Computed values

BeCu2GeTeSe3 [P1] by DFT (PBEsol) -> G_VRH 32.93 GPa, modulus of elasticity (Hill average) 85.30 GPa, maximum zone-centre vibrational frequency of the computational cell 478.6 cm⁻¹, E_mix (ref. BeCu2GeTe4 and BeCu2GeSe4, both I-4) 12.99 meV/atom, Hill-averaged Poisson ratio 0.295, vL (polycrystal) 4.481 km s⁻¹
2H-vanadium(IV) telluride [P63/mmc] by DFT (LDA) -> lowest q = 0 optical phonon frequency ν_opt (minus sign if imaginary) 23.79 cm⁻¹